DFT results

r2SCAN, of the electrons alone, at long wavelengths gives KMgPO4 (magnesium potassium phosphate) (No. 4) a birefringence of 0.014 and a refractive index of 1.513.